DFT results

When Ru(C$_{6}$H$_{6}$)(CHD)-based thermal ALD of Ru on a Ru(10-15) substrate with O$_{3}$ as the counter-reactant (doses: 10 Pa for 2 s then 100 Pa for 10 s, with 5 s purges, chd: 1,3-cyclohexadiene) is calculated with a mean-field microkinetic model on optB88-vdW//rev-vdW-DF2 (worse than guessing on published processes) (remark: this model missed its lab check; every site acts as a step edge in the model; the precursor already loosens a ligand as it lands; the model has no sink for the precursor's carbon, so any that stays limits growth; saturation is unsure, as dense layers rebuild the surface; near this end, the cycles swing, perhaps falsely, and their mean is taken), the bottom of the ALD process temperature window, scan of 50–400 °C is 275 °C. When thermal ALD of Ir on Ir(111) from IrCl(CO)3, then HI, then H2 (doses: 10 Pa for 2 s then 100 Pa for 10 s then 100 Pa for 10 s, with 5 s purges) is calculated with a mean-field microkinetic model on rev-vdW-DF2 (worse than guessing on published processes) (remark: this model missed its lab check; the model has no sink for the precursor's carbon, so any that stays limits growth; by-products leave only because the model's crowding weakens their binding), the bottom of the ALD process temperature window, scan of 50–400 °C is 100 °C. When thermal ALD of Rh on Rh(111) from [RhCl(CO)2]2, then N2H4 (doses: 10 Pa for 2 s then 100 Pa for 10 s, with 5 s purges) is calculated with a mean-field microkinetic model on r²SCAN+rVV10//rev-vdW-DF2 (worse than guessing on published processes) (remark: this model missed its lab check; the model has no sink for the precursor's carbon, so any that stays limits growth; the slab's lower magnetic state isn't used; near this end, growth may be false, as it's under a layer whose volatility is assumed), the bottom of the ALD process temperature window, scan of 50–400 °C is 175 °C.